{"formula": "dimerized Ge(100)-(2×1) surface saturated with one H atom per dimer atom", "case": "Mo(CO)6 adsorbed, lateral cell area: 1.28 nm²", "xc": "r2SCAN+rVV10", "shortest C–H distance between the molecule and the surface (C in the molecule, H in the surface) [Å]": 2.73}